Computed values

According to DFT (PBEsol), WMn2Al (space group Fm-3m, cubic) has a density of states within about 0.2 eV of the Fermi level of 0.797 states/eV per atom, a mean Fermi velocity of 2.418 10⁵ m/s, a spin polarisation near the Fermi level of -61.37 % and a largest spin moment on one atom of 0.570 μB.